| crystal | system | method | remark | EB(Rh 3d5/2) (EF = 0, calibrated to one experimental line) [eV] | Rh 3d5/2 BE shift from the substrate signal [eV] |
|---|---|---|---|---|---|
| pristine rhodium (111) substrate | surface Rh atom (bonded to 9 Rh, and to B of the adsorbate; level with the adsorbate-free surface's top heavy atom; one of 2 alike) beside reacted BCl3 (split into BCl2 (on Rh) and Cl (on Rh)), adsorbed at an areal density of 1.01/nm² | RPBE ΔSCF on r2SCAN+rVV10 geometries | its lab check passed, but had no case like this; other products may be lower | 306.85 | -0.37 |